Computed values

## tetragonal Co3Pt (P4/mmm)
DFT-PBEsol results
polycrystalline longitudinal sound velocity: 5.549 km s⁻¹
transverse acoustic velocity v_T in polycrystalline form: 3.003 km s⁻¹
Θ_D (elastic): 439.0 K

## tetragonal PtCo4 (I4/m)
DFT-PBEsol results
theoretical density: 12.53 g/cc
mean NN distance: 2.447 angstrom
unit-cell edge length a: 5.652 angstrom
cell parameter along the c axis: 3.576 angstrom
average nearest-neighbor distance around Pt (CN = 12): 2.545 angstrom

## orthorhombic Ag5Sn (Cmmm)
DFT-PBEsol results
electronic density of states near the Fermi level (within about 0.4 eV): 0.292 states/eV per atom

## hexagonal Ni3Pd3Cd2 (P-6m2), 1:1 superlattice
HSE03 results
electronic density of states near the Fermi level (within about 0.4 eV): 0.252 states/eV per atom
degree of spin polarisation around E_F: -7.40 %
maximum site-projected spin moment: 0.995 Bohr magnetons

## orthorhombic Au4CuIn (Cmmm)
HSE12s results
calculated bandgap: 0.00 eV

## cubic RhIn2 (Fm-3m)
BLYP results
remark: doubtful: it includes the strain energy of another functional's geometry
formation energy from the elements: -0.21 eV per atom

## tetragonal SrMgPF (P4/nmm)
mBEEF results
median optical transition energy: 5.479 eV

## triclinic Ag2SnAsSe2S2 (P1), 2:2 superlattice
DFT-PBEsol results
V/N: 20.6 Å³/atom